{"compound": "ScAlN2", "space_group": "P4/nmm, No. 129", "method": "HSE06 hybrid DFT", "calculated smallest direct gap [eV]": 1.281}
{"compound": "KRbAl2Se4", "space_group": "Pm", "method": "evGW0@r²SCAN", "calculated smallest direct gap [eV]": 4.815}